| formula | symmetry | case | theory | remark | result |
|---|---|---|---|---|---|
| CrF5 | C2/c | neutral F vacancy (site 3 of 3), 36-atom cell | HSE03 | - | theoretical E_LUMO − E_HOMO 1.527 eV; M_tot per cell 7 μB; largest atomic spin magnetic moment 1.653 μB |
| ZrInAgTe₃ | P1̄ | Te-site As (As_Te) (3-fold site), 1-in-18 replacement | HSE06 | - | theoretical E_LUMO − E_HOMO 0.000 eV |
| Zn4In4PO9 | R3m | middle pair | PBEsol+D3(BJ) | doubtful | theoretical E_LUMO − E_HOMO 0.015 eV |
| Ga₇As₅Sb₂ | Cm | Sb-site Te (Te_Sb) (site 1 of 2), 1-in-6 replacement | PBEsol+D3 | - | theoretical E_LUMO − E_HOMO 0.000 eV |
| ordered Ta₀.₅Nb₀.₅As₀.₅P₀.₅ | P1 | P-site Si (Si_P) (next to 2 Nb and 4 Ta), 1-in-12 replacement | GGA-PBEsol | - | theoretical E_LUMO − E_HOMO 0.000 eV |
| palmierite-type V₂Sr₃O₈ | - | Sr-site In (In_Sr) (10-fold site), 1-in-6 replacement | GGA-PBEsol | - | theoretical E_LUMO − E_HOMO 0.000 eV |
| Al₂Ru | I4/mmm | Al-site Hg (Hg_Al), doped with 25% mercury | r²SCAN+SOC | - | theoretical E_LUMO − E_HOMO 0.000 eV |
| ordered Hg₀.₁₂₅Zn₀.₈₇₅Se | Pm | Se-site Sb (Sb_Se) (site 3 of 8), 1-in-16 replacement | GGA-PBEsol | - | theoretical E_LUMO − E_HOMO 0.000 eV |